Compound & System & Functional & Remark & Result \\
\hline
a free-standing (010) film of 6 cation layers cut from polar orthorhombic (Pca21) HfO2 & polar axis c, 2×1 cell, bare, doped with 2 Y for Hf and 1 O vacancy per 53 Å² cell, dopants in the middle layers & r2SCAN+rVV10 & not checked against measurements; includes the doped film's leaving its phase & solution energy (taking up bixbyite Y2O3 and giving off monoclinic HfO2) -0.465 eV per Y \\
unsupported (111) nanosheet comprising 6 cationic layers of m-ZrO$_2$ (P21/c) & 2 Zr replaced by Y in the middle of the film, with 1 O vacancy, per 49 Å² cell, no adsorbates & r2SCAN on r2SCAN+rVV10 geometries & not checked against measurements & solution energy (taking up bixbyite Y2O3 and giving off monoclinic ZrO2) 0.658 eV per Y; magnitude of the change on doping in the vacuum-level step 0.24 eV \\